Computed values

1. Al2Ru3Ta (P4/mmm): r2SCAN elastic constant C33 417.4 GPa, elastic constant C44 110.0 GPa, Drude plasma energy (mean over directions) 4.949 eV, Drude plasma energy (in the basal plane) 5.066 eV, Drude plasma energy (along c) 4.708 eV, resistivity times mean free path, ρλ (mean over directions) 14.23 10⁻¹⁶ Ω m²
2. Sc3AlN4 (I4/mmm): PBEsol elastic constant C33 431.8 GPa, elastic constant C44 180.8 GPa, Poisson's ratio (Hill average) 0.198, longitudinal speed of sound in a polycrystal 10.13 km/s, transverse speed of sound in a polycrystal 6.219 km/s, elastic Debye temperature 932.1 K